Simulation summary

## Na2LiGaI4 in I4/mmm
HLE16 results
mean electronic relative permittivity: 3.513
long-wavelength refractive index (mean over directions): 1.874
birefringence (extraordinary less ordinary index): -0.107

## In₂PbCl₆ in R3, no. 146
PBEsol results
mean electronic relative permittivity: 4.007
long-wavelength refractive index (mean over directions): 2.002

## CuAl₃As₂Te₂ in P-4m2, no. 115
r²SCAN+D3(BJ)-ATM results
remark: doubtful
mean electronic relative permittivity: 8.495
long-wavelength refractive index (mean over directions): 2.915

## GaAl2P2Sb in Imm2
PBEsol results
remark: doubtful
mean electronic relative permittivity: 11.12
long-wavelength refractive index (mean over directions): 3.336

## ordered Ba₂SnSe₀.₅S₃.₅ in P1, no. 1
r2SCAN results
remark: doubtful: the cells may differ in a second way, such as a distortion that only some of them made, so their differences needn't come from the stated change
mean electronic relative permittivity: 4.609

## Al₂WO₆ in P-31m, no. 162
AM05 results
mean electronic relative permittivity: 5.282
long-wavelength refractive index (mean over directions): 2.298
birefringence (extraordinary less ordinary index): 0.204

## Cu₂CdCl₄ in P-42m, no. 111, cell parameters taken from Cu₂ZnCl₄
r2SCAN results
remark: doubtful
mean electronic relative permittivity: 3.929
long-wavelength refractive index (mean over directions): 1.982

## BeZn₃S₄ in P-43m, no. 215, +0.8% uniaxial strain parallel to [001]
N12 results
mean electronic relative permittivity: 5.340
long-wavelength refractive index (mean over directions): 2.311
birefringence (extraordinary less ordinary index): 0.009

## IrTaO₄ in I4₁md, no. 109
PBEsol results
remark: doubtful
mean electronic relative permittivity: 9.384
long-wavelength refractive index (mean over directions): 3.063

## ordered In₀.₂₅Ga₀.₇₅P in P3m1, no. 156, -1.2% equibiaxial strain in (10-10)
PBEsol results
remark: doubtful
mean electronic relative permittivity: 10.49
long-wavelength refractive index (mean over directions): 3.239

## ScTaN₂O in Ima2, no. 46
PBEsol results
remark: doubtful
mean electronic relative permittivity: 10.63
long-wavelength refractive index (mean over directions): 3.261

## LuO₂ in C2/m, no. 12
r²SCAN+D3(BJ)-ATM results
mean electronic relative permittivity: 3.973
long-wavelength refractive index (mean over directions): 1.993

## Rb4Li4Te3Se in I4mm
PBEsol results
mean electronic relative permittivity: 4.511
long-wavelength refractive index (mean over directions): 2.124
birefringence (extraordinary less ordinary index): -0.084

## ordered K₀.₂₅Rb₀.₇₅SrBi in I4mm, no. 107
PBEsol results
remark: doubtful
mean electronic relative permittivity: 7.115
long-wavelength refractive index (mean over directions): 2.667

## Rb2SICl3Br2 in Fmm2
r2SCAN results
mean electronic relative permittivity: 4.175
long-wavelength refractive index (mean over directions): 2.043

## seifertite (silicon dioxide) in Pbcn, no. 60
PBEsol results
mean electronic relative permittivity: 3.553
long-wavelength refractive index (mean over directions): 1.885
lab value: SiO2 (amorphous): refractive index 1.46 (glass); SiO2 (phase not stated): electronic permittivity 2.3 (from n squared)

## B₄As₃P in P-43m, no. 215
PBEsol results
remark: doubtful
mean electronic relative permittivity: 9.796
mean lattice thermal conductivity at 300 K: 376.9 W/(m K)
mean lattice thermal conductivity at 300 K with a single isotope of each element: 397.8 W/(m K)
long-wavelength refractive index (mean over directions): 3.130

## BeZn₅Se₆ in P3m1, no. 156
SOGGA results
mean electronic relative permittivity: 7.072
long-wavelength refractive index (mean over directions): 2.659
birefringence (extraordinary less ordinary index): 0.038

## Sr₄SbPBr₂ in I-4m2, no. 119, under 4 GPa
LDA results
remark: doubtful
mean electronic relative permittivity: 7.708
long-wavelength refractive index (mean over directions): 2.776

## InGa₂P₃ in Cmc2₁, no. 36, +1.2% equibiaxial strain in (100)
PBEsol results
remark: doubtful
mean electronic relative permittivity: 10.80
long-wavelength refractive index (mean over directions): 3.287

## thortveitite-type lutetium pyrosilicate
N12 results
mean electronic relative permittivity: 3.110
long-wavelength refractive index (mean over directions): 1.764
lab value: Lu2Si2O7 (C2/m): refractive index 1.74 (Ce-doped)

## Fr3Cs3H2F4 in C2/m
PBEsol results
mean electronic relative permittivity: 2.808
long-wavelength refractive index (mean over directions): 1.676

## ordered Rb₀.₅K₁.₅ZnAsH in Pm, no. 6, -3.6% uniaxial strain parallel to [001]
EV93 results
mean electronic relative permittivity: 5.198
long-wavelength refractive index (mean over directions): 2.280

## RbIn2TlSe4 in P-6m2, +1% biaxial strain in the (10-10) plane
PBEsol results
remark: doubtful
mean electronic relative permittivity: 9.363
long-wavelength refractive index (mean over directions): 3.060